Calculations on HfZn3Al3 (R-3m) with HSEsol yield a DOS near E$_{F}$ (about ±0.4 eV) of 0.251 states/eV per atom, a Hill-averaged shear modulus G$_{H}$ of 57.20 GPa, an E$_{VRH}$ of 141.3 GPa, a C$_{11}$ of 197.6 GPa, a C$_{12}$ of 48.58 GPa and a C$_{13}$ of 38.39 GPa.
Calculations on Ga1 Mg4 Rh1 (I4/mcm, no. 140) with TPSS yield a DOS near E$_{F}$ (about ±0.4 eV) of 0.379 states/eV per atom.
Calculations on a neutral Rh-on-Ni antisite in B1 Hf3 Ni2 Rh3 (P$\bar{6}$2m, no. 189) (27-atom supercell) with SG4 yield a DOS near E$_{F}$ (about ±0.4 eV) of 0.480 states/eV per atom.
With DFT (r2SCAN), we obtain for a neutral vacancy on the C sublattice (next to 6 Ti) in Al2 C2 Ti3 W1 (P3m1, no. 156) (32-atom supercell) a DOS near E$_{F}$ (about ±0.4 eV) of 0.463 states/eV per atom.
Calculations on an Y dopant on a Lu site in Al1 Au1 Lu1 (P31m, no. 157) (1 out of 9) with hybrid DFT (HSE06) yield a DOS near E$_{F}$ (about ±0.4 eV) of 0.398 states/eV per atom.
With r²SCAN+rVV10, we obtain for a neutral vacancy on the Se sublattice (site 1 of 4) in Mn3 Se4 Te2 (P3m1, no. 156) (36-atom supercell) a DOS near E$_{F}$ (about ±0.4 eV) of 0.332 states/eV per atom, a spin polarisation in the vicinity of the Fermi level of 73.25 %, a total magnetization of the cell of 38.7 Bohr magnetons and a max. atomic spin moment m$_{s}$ of 3.858 Bohr magnetons.
With DFT (r2SCAN), we obtain for a neutral Rh-on-Mg antisite in Mg1 Mn1 Rh2 (P4/mmm, no. 123) (32-atom supercell) a DOS near E$_{F}$ (about ±0.4 eV) of 0.786 states/eV per atom, a total magnetization of the cell of 0.000 Bohr magnetons and a max. atomic spin moment m$_{s}$ of 3.979 Bohr magnetons.
Calculations on Ag substituting for Au in BaAuZn2Ge (I4mm) (1 in 5) with DFT (r2SCAN) yield a DOS near E$_{F}$ (about ±0.4 eV) of 0.362 states/eV per atom.
With r²SCAN-L, we obtain for Ge substituting for Si (next to 6 Sc and 3 Zr) in ScZrSi (P31m) (1 in 18) a DOS near E$_{F}$ (about ±0.4 eV) of 1.060 states/eV per atom.
With DFT (PBEsol), we obtain for Sb3AsAg4Se8 (R-3m) a DOS near E$_{F}$ (about ±0.4 eV) of 0.196 states/eV per atom, a maximum zone-centre vibrational frequency of the computational cell of 170.6 cm⁻¹ and a mixing enthalpy with respect to R$\bar{3}$m SbAgSe$_{2}$ and R$\bar{3}$m AsAgSe$_{2}$ of 6.742 meV/atom.
Calculations on a neutral vacancy on the Cu sublattice in Co4 Cu1 Nb1 (F$\bar{4}$3m, no. 216) (24-atom supercell) with DFT (PBEsol) yield a DOS near E$_{F}$ (about ±0.4 eV) of 1.293 states/eV per atom, a spin polarisation in the vicinity of the Fermi level of -44.93 % and a max. atomic spin moment m$_{s}$ of 0.843 Bohr magnetons.
With hybrid DFT (HSE06), we obtain for a Pd dopant on a Ru site in Al5 Rh4 Ru1 (P4/mmm, no. 123) (1 out of 4) a DOS near E$_{F}$ (about ±0.4 eV) of 0.135 states/eV per atom.